Computed values

Q: What does r2SCAN meta-GGA give for Sc_Ta in TaC [Fm-3m]?
A: The Sc Bader charge is 1.70 e, the Sc site moment, m(Sc) is 0 μB, the relaxation volume is 1.3 Å^3 and the shortest scandium-carbon distance is 2.26 Å.